First-principles data

formula & space group & system & theory & result \\
\hline
LaSe$_{2}$ & Immm & under biaxial strain of +1.5% in the (010) plane & BLYP & energy relative to the unstrained structure 3.038 meV atom⁻¹; mean in-plane stress σ$_{∥}$ (positive = tensile) 0.980 GPa \\
Ga$_{4}$NP$_{2}$Bi & Pmm2 & - & PBEsol & mean density of states in a window of roughly ±0.2 eV centred on E$_{F}$ 0.238 states/eV per atom \\
BaSrAlNbO6 & F-43m & - & vdW-DF3-opt1 & Debye temperature from elastic constants 615.7 K \\
ordered In$_{0.2}$Ga$_{0.8}$Sb$_{0.6}$As$_{0.4}$ & R3m & - & PET-OMAD-S (machine-learned potential) & elastic stiffness coefficient c$_{44}$ 22.90 GPa; Poisson's ratio from the Hill-averaged bulk and shear moduli 0.288; empirically estimated Vickers hardness 3.776 GPa; v$_{L}$ (polycrystal) 3.897 km s⁻¹; polycrystalline transverse sound velocity 2.127 km s⁻¹; Debye temperature from elastic constants 234.6 K \\